r²SCAN run on Ti3NbAs2 in Immm finished: density = 6.52 g/cm³, states at Fermi level = 0.44 per eV per atom
HSE06 run on MgGa2SiN4 in I-42m finished: computed band gap = 4.2 eV
r²SCAN+rVV10 run on ZrO(ClO2)2 in P4bm finished: lowest optical vibration = -91 cm⁻¹, highest vibration at Γ, with the longitudinal shift = 895 cm⁻¹
r²SCAN run on Ho2CrO6 in I4_1/acd finished: formation energy = -3.0 eV per atom
r²SCAN+rVV10 run on Rh3TlBi2 in P6/mmm finished: density = 12.33 g/cm³, energy above competing phases = 68 meV/atom, cohesive energy = 4.23 eV/atom, states at Fermi level = 0.38 per eV per atom
r²SCAN+rVV10 run on LuGaH in Cmcm finished: volume = 14 Å³ per atom
r²SCAN run on BeGeN2 in P-4m2 finished: density-of-states mass of the electrons = 0.49 mₑ, electron mass in the lightest direction = 0.32 mₑ, electron mass in the heaviest direction = 0.89 mₑ, electrons' distance to the next band at their edge = 0.13 eV, density-of-states mass of the holes = 1.04 mₑ, hole mass in the lightest direction = 0.78 mₑ
r²SCAN run on Ba3B2N4 in Pnna finished: electronic permittivity = 7.25, lowest optical vibration at Γ = -104 cm⁻¹, highest vibration at Γ, with the longitudinal shift = 960 cm⁻¹